Computed values

crystal, symmetry, system, theory, remark, result
TiSi2, Fddd, interstitial Ir, RPBE on r2SCAN geometries, not checked against measurements, "dissolution energy of Ir, referenced to bulk Ir 1.56 eV"
Pd2Si, P-62m, interstitial Ag, PBEsol on r2SCAN geometries, not checked against measurements, "dissolution energy of Ag, referenced to bulk Ag 1.05 eV"
W, Pm-3n, "interstitial Br, most stable site, Br next to 5 W, Br taken from Br2 gas", RPBE on rescaled r2SCAN geometries, not checked against measurements, energy of solution ΔE_sol (ZPE not included) 9.07 eV; solution energy including r2SCAN zero-point energy 9.12 eV
MoSi2, I4/mmm, "Bi-for-Mo substitution, rich limits from the elemental reference phases or the onset of spontaneous vacancy formation, neglecting secondary compound phases", PBEsol on r2SCAN geometries, not checked against measurements; may not be converged with the cell's size, heat of solution of bulk bismuth at the Mo-rich limit 7.77 eV; heat of solution of bulk bismuth at the Si-rich limit 5.96 eV
TiB2, P6/mmm, "Re-for-Ti substitution, rich limits from the elemental reference phases or the onset of spontaneous vacancy formation, neglecting secondary compound phases", PBEsol on r2SCAN geometries, not checked against measurements; may not be converged with the cell's size, heat of solution of bulk rhenium at the Ti-rich limit 3.08 eV; heat of solution of bulk rhenium at the B-rich limit -0.31 eV
interstitially incorporated Ge in amorphous Ta50C25N25, -, "starting positions at the largest voids, after relaxation, mean over sites", r2SCAN meta-GGA, not checked against measurements; a learned potential made the glass; the glass settled further at some sites, dissolution energy relative to bulk Ge 1.06 eV
interstitially incorporated K in amorphous Y2Si2O7, -, "charge state +1, EF at midgap, averaged over the lowest-energy site of each cell", HSE06 on r2SCAN geometries, not checked against measurements; a learned potential made the glass; the glass settled further in some cells, insertion energy relative to an isolated K atom -2.81 eV
Mo3Al, Pm-3n, Si on Al's site, optB86b-vdW on r2SCAN geometries, not checked against measurements, solution energy of Si relative to bulk Si and bulk Al -0.32 eV